Relaxed structures from a DFT study of In on Ga's site at the Ga core of the 90° Shockley partial in GaP (F-43m)

They can include metastable forms and reference structures, such as a clean host or a free molecule. Learned potentials proposed many of the starting structures, and made any amorphous part.

The defect in the dipole's cell (Ga287InP288, charge +2), relaxed in r2SCAN:
576
Lattice="18.8726 -18.9398 0.0166 21.1277 18.9398 -0.0294 0 0 15.4207" pbc="T T T"
Ga 17.305 -12.219 0.008
P 10.56 -9.866 0.018
P 17.277 -9.855 0.007
Ga 19.507 -9.068 0.007
P 19.545 -6.705 0.008
P 26.16 -6.713 0.005
Ga 28.376 -5.957 0.025
Ga 8.259 -5.918 0.013
Ga 15.1 -5.903 0.001
Ga 21.773 -5.914 0.006
P 8.173 -3.554 0.014
P 28.439 -3.592 0.019
P 21.896 -3.549 0.004
Ga 3.666 -2.765 0.005
Ga 17.497 -2.754 0.002
Ga 24.126 -2.754 -0.003
P 9.738 -0.484 -0.003
P 3.352 -0.399 0.021
P 17.82 -0.404 -0.002
P 34.083 2.714 -0.001
P 7.354 2.811 0.001
P 20.337 2.76 0
P 13.831 2.902 0.017
Ga 16.028 3.619 0.017
Ga 22.58 3.561 -0.005
Ga 9.498 3.708 0.009
P 22.685 5.92 0
P 29.433 5.859 0.032
P 16.084 5.96 0.016
Ga 11.689 6.743 0.001
Ga 18.292 6.728 0.005
Ga 24.925 6.697 0.002
Ga 31.678 6.68 -0.002
P 11.675 9.073 0
P 18.303 9.08 0.006
P 24.955 9.063 -0.003
Ga 13.887 9.828 0.034
Ga 27.19 9.847 0.008
Ga 20.513 9.87 -0.005
P 20.47 12.232 -0.012
P 27.16 12.217 -0.009
Ga 16.053 12.951 -0.005
Ga 22.685 13.018 -0.016
Ga 18.126 16.151 -0.026
Ga 7.578 0.453 0.1
Ga 29.417 3.47 0.087
P 13.855 12.17 0.073
Ga 30.659 -2.891 0.225
Ga 13.381 0.606 0.249
P 31.263 -0.598 0.748
Ga 11.189 0.604 1.438
P 33.33 -0.598 1.637
P 11.793 -3.466 1.826
P 16.329 -16.17 1.926
Ga 18.544 -15.367 1.93
P 18.431 -13.011 1.93
P 25.043 -12.967 1.919
Ga 13.914 -12.255 1.936
Ga 20.646 -12.22 1.931
P 13.911 -9.869 1.932
P 20.615 -9.861 1.931
P 27.218 -9.834 1.929
Ga 16.155 -9.069 1.937
Ga 22.827 -9.066 1.932
Ga 29.443 -9.124 1.939
P 29.433 -6.794 1.942
P 16.195 -6.695 1.941
P 22.857 -6.71 1.932
P 9.452 -6.646 1.938
Ga 11.717 -5.851 1.889
Ga 18.443 -5.913 1.937
Ga 25.073 -5.934 1.93
P 25.166 -3.573 1.925
P 4.822 -3.54 1.943
P 18.569 -3.547 1.941
Ga 33.751 -2.919 1.931
Ga 27.38 -2.821 1.939
Ga 14.139 -2.701 1.912
Ga 20.819 -2.748 1.928
P 27.705 -0.462 1.869
P 21.14 -0.395 1.907
Ga 23.407 0.406 1.859
Ga 37.763 0.413 1.874
P 4.072 2.769 1.917
P 17.055 2.764 1.939
P 23.699 2.757 1.912
P 10.573 2.854 1.873
Ga 32.839 3.432 1.928
Ga 25.98 3.519 1.919
Ga 6.231 3.632 1.909
Ga 19.27 3.56 1.934
Ga 12.741 3.696 1.923
P 32.796 5.834 1.916
P 19.368 5.92 1.932
P 26.056 5.892 1.924
P 12.776 6.016 1.941
Ga 14.995 6.731 1.943
Ga 21.587 6.716 1.929
Ga 8.362 6.779 1.903
P 21.617 9.079 1.925
P 28.335 9.057 1.936
Ga 17.197 9.852 1.935
Ga 23.842 9.867 1.924
P 17.153 12.204 1.931
P 23.811 12.235 1.916
Ga 19.351 13.005 1.917
Ga 26.039 13.031 1.921
P 19.238 15.364 1.9
Ga 21.43 16.169 1.894
P 21.127 18.533 1.874
Ga 9.44 -9.044 1.951
Ga 31.63 -6.048 2.044
Ga 7.048 -2.701 1.974
P 14.635 -0.379 1.979
Ga 4.425 0.415 1.974
Ga 16.839 0.403 1.955
Ga 28.312 6.665 1.964
P 14.992 9.07 1.956
P 6.696 -0.339 2.094
P 30.492 2.653 2.065
P 31.588 -3.711 2.175
Ga 29.858 0.365 2.377
P 11.37 -0.365 3.599
P 36.601 -0.413 3.743
Ga 26.598 0.383 3.748
Ga 34.301 0.387 3.707
P 12.82 -6.648 3.845
Ga 24.116 -2.766 3.85
Ga 10.757 -2.659 3.785
P 3.279 -0.412 3.842
P 24.388 -0.409 3.823
Ga 1.056 0.406 3.826
P 34.054 2.736 3.832
P 13.762 2.773 3.83
P 7.29 2.895 3.837
Ga 22.597 3.557 3.846
Ga 36.302 3.552 3.818
Ga 9.479 3.687 3.801
P 9.471 6.017 3.81
Ga 24.94 6.709 3.849
P 24.978 9.085 3.847
P 20.457 12.215 3.845
P 27.22 12.282 3.841
Ga 22.668 13.005 3.839
P 22.547 15.365 3.825
Ga 18.125 16.171 3.819
P 19.647 -16.173 3.857
Ga 21.845 -15.368 3.862
P 15.071 -13.025 3.858
P 21.744 -13.015 3.86
Ga 17.303 -12.227 3.857
Ga 23.943 -12.216 3.859
P 10.562 -9.876 3.871
P 17.279 -9.863 3.859
P 23.908 -9.868 3.86
Ga 19.508 -9.074 3.859
Ga 26.112 -9.094 3.859
Ga 12.797 -9.041 3.857
P 26.115 -6.76 3.862
P 19.547 -6.711 3.86
Ga 28.336 -6.082 3.868
Ga 15.085 -5.879 3.868
Ga 21.772 -5.916 3.858
Ga 8.336 -5.787 3.866
P 28.329 -3.764 3.855
P 21.89 -3.555 3.855
P 34.842 -3.618 3.874
P 15.184 -3.506 3.882
P 8.359 -3.364 3.864
Ga 3.624 -2.772 3.855
Ga 17.477 -2.74 3.871
P 17.83 -0.392 3.916
Ga 13.573 0.398 3.914
Ga 20.087 0.405 3.867
P 27.075 2.712 3.872
P 20.356 2.761 3.856
Ga 15.971 3.555 3.861
P 16.055 5.913 3.867
P 22.7 5.923 3.85
P 29.428 5.853 3.917
Ga 18.268 6.699 3.859
Ga 31.68 6.668 3.853
Ga 11.679 6.763 3.862
P 11.669 9.092 3.864
P 18.289 9.055 3.858
Ga 13.891 9.813 3.89
Ga 20.499 9.854 3.853
Ga 27.218 9.89 3.855
P 13.871 12.147 3.928
Ga 16.052 12.965 3.865
Ga 29.402 3.464 3.984
Ga 30.444 -2.919 4.104
Ga 7.734 0.589 4.069
P 29.876 -0.612 4.647
Ga 9.946 0.588 5.16
P 27.801 -0.604 5.515
P 33.425 -0.465 5.685
Ga 37.716 0.401 5.688
P 10.531 2.829 5.691
Ga 8.37 6.754 5.746
Ga 21.42 16.171 5.749
P 21.1 18.535 5.712
P 16.301 -16.177 5.779
Ga 18.523 -15.376 5.782
P 18.419 -13.017 5.789
P 25.041 -12.972 5.795
Ga 13.95 -12.22 5.788
Ga 20.635 -12.225 5.787
P 20.605 -9.866 5.79
P 13.93 -9.848 5.78
P 27.221 -9.848 5.783
Ga 16.17 -9.062 5.786
Ga 22.818 -9.074 5.787
Ga 29.437 -9.108 5.808
Ga 9.441 -9.046 5.795
P 29.431 -6.774 5.815
P 16.208 -6.696 5.785
P 22.844 -6.72 5.79
P 9.451 -6.647 5.789
Ga 25.059 -5.957 5.791
Ga 18.453 -5.914 5.788
Ga 11.708 -5.833 5.785
P 4.797 -3.565 5.771
P 18.58 -3.553 5.789
P 25.132 -3.605 5.787
P 11.764 -3.437 5.788
Ga 27.341 -2.911 5.765
Ga 20.827 -2.753 5.787
Ga 33.734 -2.829 5.787
Ga 7.01 -2.709 5.761
Ga 14.09 -2.685 5.831
P 6.465 -0.389 5.799
P 21.147 -0.4 5.794
Ga 4.279 0.406 5.786
Ga 16.708 0.407 5.845
Ga 23.382 0.416 5.771
P 4.064 2.771 5.773
P 17.036 2.759 5.791
P 23.683 2.766 5.783
Ga 19.263 3.55 5.781
Ga 25.948 3.547 5.775
Ga 32.923 3.539 5.801
Ga 6.234 3.627 5.773
Ga 12.735 3.59 5.756
P 12.759 5.941 5.771
P 19.362 5.912 5.784
P 26.046 5.912 5.784
P 32.846 5.905 5.778
Ga 14.971 6.702 5.795
Ga 21.585 6.705 5.777
Ga 28.298 6.69 5.818
P 14.982 9.048 5.813
P 21.613 9.068 5.777
P 28.331 9.073 5.789
Ga 17.19 9.831 5.785
Ga 23.839 9.853 5.773
P 17.154 12.182 5.782
P 23.802 12.219 5.764
Ga 19.345 13.004 5.77
Ga 26.027 13.013 5.76
P 19.228 15.367 5.753
Ga 31.638 -6.039 5.868
P 30.688 2.701 5.925
P 31.606 -3.699 5.95
P 14.418 -0.334 5.955
Ga 31.287 0.407 6.228
P 9.77 -0.385 7.352
Ga 10.399 -2.684 7.615
P 24.543 -0.407 7.637
Ga 26.85 0.387 7.585
Ga 34.536 0.372 7.568
Ga 9.496 3.658 7.614
P 19.639 -16.175 7.712
Ga 21.838 -15.367 7.705
P 15.074 -13.014 7.72
P 21.748 -13.01 7.715
Ga 17.304 -12.22 7.719
Ga 23.942 -12.186 7.708
P 10.561 -9.868 7.726
P 17.277 -9.855 7.719
P 23.923 -9.839 7.716
Ga 12.803 -9.061 7.71
Ga 19.506 -9.068 7.719
Ga 26.138 -9.066 7.71
P 12.843 -6.681 7.691
P 19.544 -6.705 7.721
P 26.159 -6.714 7.718
Ga 28.376 -5.957 7.735
Ga 8.262 -5.903 7.713
Ga 15.102 -5.906 7.716
Ga 21.773 -5.913 7.718
P 28.439 -3.592 7.729
P 34.833 -3.645 7.701
P 8.174 -3.536 7.696
P 15.224 -3.543 7.718
P 21.896 -3.549 7.717
Ga 3.642 -2.776 7.703
Ga 17.497 -2.757 7.721
Ga 24.126 -2.753 7.709
P 3.257 -0.419 7.72
P 17.826 -0.407 7.734
P 36.741 -0.422 7.654
Ga 1.017 0.401 7.699
Ga 7.581 0.418 7.666
Ga 20.063 0.405 7.709
P 27.113 2.732 7.677
P 34.082 2.713 7.711
P 7.343 2.787 7.673
P 20.338 2.759 7.715
P 13.827 2.893 7.707
Ga 16.022 3.616 7.714
Ga 22.58 3.56 7.709
Ga 36.307 3.564 7.695
P 22.685 5.919 7.71
P 29.433 5.859 7.741
P 9.466 5.987 7.664
P 16.079 5.955 7.722
Ga 11.681 6.727 7.691
Ga 18.286 6.724 7.712
Ga 24.925 6.697 7.713
Ga 31.679 6.679 7.707
P 11.672 9.06 7.704
P 18.298 9.075 7.715
P 24.956 9.063 7.706
Ga 13.882 9.82 7.74
Ga 27.191 9.85 7.715
Ga 20.507 9.864 7.704
P 20.461 12.224 7.698
P 27.162 12.221 7.695
Ga 16.05 12.947 7.704
Ga 22.674 13.009 7.691
P 22.557 15.371 7.678
Ga 18.123 16.15 7.685
Ga 29.417 3.47 7.797
P 13.853 12.164 7.782
Ga 30.66 -2.892 7.935
Ga 13.415 0.594 7.926
P 31.264 -0.599 8.458
Ga 11.158 0.629 8.908
P 33.33 -0.6 9.349
P 11.76 -3.443 9.502
P 10.581 2.85 9.511
P 16.327 -16.171 9.641
Ga 18.541 -15.367 9.643
P 18.43 -13.011 9.644
P 25.047 -12.98 9.626
Ga 13.914 -12.256 9.648
Ga 20.643 -12.219 9.641
P 13.91 -9.869 9.645
P 20.614 -9.861 9.643
P 27.222 -9.857 9.634
Ga 16.155 -9.071 9.649
Ga 22.826 -9.066 9.644
Ga 29.442 -9.131 9.642
P 29.432 -6.8 9.65
P 9.45 -6.651 9.636
P 22.858 -6.711 9.644
Ga 25.073 -5.935 9.642
Ga 11.708 -5.836 9.584
P 4.802 -3.561 9.642
P 25.167 -3.574 9.637
Ga 33.751 -2.922 9.642
Ga 27.38 -2.822 9.65
Ga 14.113 -2.711 9.624
Ga 20.82 -2.749 9.642
P 27.706 -0.463 9.579
P 6.622 -0.412 9.631
P 21.143 -0.396 9.627
Ga 4.335 0.413 9.623
Ga 23.409 0.406 9.573
Ga 37.753 0.411 9.599
P 4.075 2.771 9.619
P 17.04 2.763 9.647
P 23.699 2.757 9.625
Ga 32.839 3.431 9.639
Ga 25.98 3.519 9.63
Ga 6.243 3.621 9.564
Ga 19.261 3.557 9.645
Ga 12.744 3.697 9.606
P 32.795 5.834 9.627
P 19.362 5.916 9.641
P 26.056 5.892 9.634
P 12.772 6.015 9.638
Ga 8.373 6.749 9.589
Ga 14.992 6.73 9.649
Ga 21.583 6.711 9.638
P 21.612 9.074 9.634
P 28.335 9.055 9.644
Ga 17.194 9.849 9.644
Ga 23.837 9.859 9.632
P 17.151 12.201 9.642
P 23.802 12.225 9.623
Ga 19.348 13.001 9.628
Ga 26.029 13.011 9.623
P 19.234 15.361 9.613
Ga 21.426 16.166 9.607
P 21.112 18.529 9.608
Ga 9.44 -9.048 9.655
P 16.195 -6.697 9.656
Ga 18.443 -5.915 9.651
P 18.569 -3.549 9.658
Ga 7.038 -2.777 9.656
P 14.596 -0.386 9.7
Ga 16.814 0.404 9.68
Ga 28.311 6.664 9.673
P 14.989 9.068 9.664
Ga 31.628 -6.052 9.752
P 30.492 2.652 9.776
P 31.587 -3.714 9.884
Ga 29.859 0.364 10.087
P 11.168 -0.374 11.158
Ga 34.298 0.387 11.422
P 12.812 -6.636 11.547
Ga 10.715 -2.695 11.474
P 24.393 -0.41 11.534
P 36.596 -0.415 11.465
Ga 1.071 0.407 11.547
Ga 26.6 0.383 11.458
P 34.053 2.736 11.545
P 13.732 2.784 11.538
P 7.324 2.911 11.542
Ga 36.301 3.552 11.531
Ga 9.552 3.651 11.454
P 9.47 5.988 11.514
P 27.21 12.269 11.548
Ga 22.671 13.004 11.549
P 22.554 15.367 11.537
Ga 18.124 16.17 11.532
P 19.657 -16.174 11.568
Ga 21.854 -15.366 11.567
P 15.07 -13.025 11.57
P 21.748 -13.016 11.57
Ga 17.302 -12.228 11.569
Ga 23.947 -12.221 11.565
P 10.56 -9.875 11.579
P 17.279 -9.864 11.571
P 23.912 -9.874 11.569
Ga 19.508 -9.075 11.571
Ga 26.118 -9.106 11.563
Ga 12.793 -9.034 11.565
P 26.118 -6.769 11.57
P 19.548 -6.713 11.572
Ga 28.338 -6.086 11.576
Ga 15.08 -5.878 11.58
Ga 21.773 -5.917 11.569
Ga 8.329 -5.828 11.569
P 28.329 -3.767 11.564
P 21.893 -3.557 11.566
P 34.841 -3.619 11.586
P 15.172 -3.504 11.592
P 8.342 -3.409 11.555
Ga 3.636 -2.782 11.565
Ga 24.118 -2.766 11.56
Ga 17.47 -2.74 11.582
P 3.313 -0.415 11.561
P 17.812 -0.391 11.632
Ga 13.473 0.411 11.584
Ga 20.078 0.404 11.581
Ga 7.23 0.629 11.565
P 27.076 2.712 11.582
P 20.348 2.76 11.567
Ga 15.96 3.554 11.568
Ga 22.592 3.555 11.556
P 16.049 5.914 11.576
P 22.696 5.921 11.56
P 29.428 5.853 11.627
Ga 18.265 6.697 11.567
Ga 24.937 6.705 11.56
Ga 31.679 6.668 11.563
Ga 11.68 6.757 11.562
P 11.665 9.087 11.571
P 18.289 9.055 11.568
P 24.974 9.079 11.557
Ga 13.89 9.81 11.599
Ga 20.499 9.853 11.562
Ga 27.214 9.879 11.565
P 13.869 12.144 11.638
P 20.458 12.216 11.555
Ga 16.051 12.964 11.576
Ga 29.402 3.464 11.694
Ga 30.444 -2.92 11.814
P 29.877 -0.614 12.357
P 27.802 -0.606 13.225
In 10.472 0.578 13.317
P 33.421 -0.465 13.397
Ga 37.727 0.403 13.402
P 21.121 18.538 13.432
P 16.307 -16.176 13.489
Ga 18.53 -15.376 13.493
P 18.422 -13.018 13.499
P 25.052 -12.973 13.502
Ga 13.948 -12.217 13.497
Ga 20.638 -12.227 13.499
P 20.607 -9.868 13.5
P 27.226 -9.855 13.491
P 13.927 -9.844 13.488
Ga 9.44 -9.051 13.507
Ga 16.168 -9.062 13.496
Ga 22.82 -9.075 13.494
Ga 29.44 -9.109 13.519
P 29.432 -6.775 13.525
P 9.446 -6.653 13.503
P 16.207 -6.695 13.493
P 22.846 -6.722 13.498
Ga 25.062 -5.96 13.497
Ga 18.452 -5.915 13.497
Ga 11.701 -5.835 13.492
P 4.814 -3.559 13.486
P 18.579 -3.554 13.495
P 25.133 -3.608 13.496
P 11.742 -3.428 13.494
Ga 27.342 -2.913 13.475
Ga 7.052 -2.774 13.47
Ga 20.827 -2.754 13.494
Ga 33.733 -2.83 13.498
Ga 14.073 -2.679 13.537
P 6.637 -0.4 13.529
P 21.15 -0.402 13.499
Ga 4.348 0.419 13.488
Ga 16.666 0.415 13.546
Ga 23.383 0.416 13.479
P 4.086 2.775 13.48
P 17.021 2.763 13.501
P 23.682 2.766 13.491
P 10.568 3.033 13.465
Ga 19.256 3.55 13.49
Ga 25.947 3.546 13.485
Ga 32.922 3.54 13.511
Ga 6.252 3.63 13.52
Ga 12.811 3.671 13.489
P 19.36 5.913 13.494
P 26.045 5.911 13.495
P 32.844 5.906 13.488
P 12.78 5.998 13.488
Ga 8.382 6.745 13.461
Ga 14.996 6.731 13.508
Ga 21.584 6.706 13.488
Ga 28.297 6.688 13.529
P 14.992 9.069 13.525
P 21.614 9.07 13.488
P 28.329 9.07 13.501
Ga 17.2 9.843 13.496
Ga 23.841 9.855 13.484
P 17.161 12.191 13.493
P 23.807 12.224 13.475
Ga 19.352 13.01 13.481
Ga 26.034 13.01 13.474
P 19.237 15.373 13.463
Ga 21.431 16.174 13.462
Ga 31.638 -6.04 13.578
P 14.338 -0.316 13.645
P 30.688 2.701 13.635
P 31.605 -3.7 13.661
Ga 31.284 0.408 13.94
P 24.544 -0.408 15.345
Ga 26.85 0.387 15.295
Ga 34.535 0.374 15.276
P 19.652 -16.175 15.418
Ga 21.85 -15.371 15.429
P 15.075 -13.013 15.428
P 21.755 -13.012 15.423
Ga 23.946 -12.184 15.424
P 23.925 -9.838 15.422
Ga 12.802 -9.059 15.419
Ga 26.139 -9.065 15.418
P 12.84 -6.677 15.4
P 34.835 -3.642 15.411
P 15.223 -3.538 15.417
Ga 10.421 -2.78 15.392
P 36.741 -0.421 15.359
Ga 1.075 0.405 15.401
Ga 20.06 0.406 15.405
P 27.113 2.732 15.387
Ga 36.308 3.565 15.403
P 9.466 6.026 15.404
P 22.576 15.383 15.389
